Calculated properties

- Hf5Ru3 in P4/mmm, (001) surface: RPBE (remark: on the second side of (001), C next to Hf and Ru, O to Hf) activation barrier E_a for CO(ads) dissociation calculated with the RPBE functional 0.14 eV, E_TS for CO dissociation in RPBE -3.25 eV